DFT results

Q: What does DFT (r2SCAN) give for Mg4NiPdGe2 (P-6m2)?
A: The energy of formation is -0.34 eV/atom.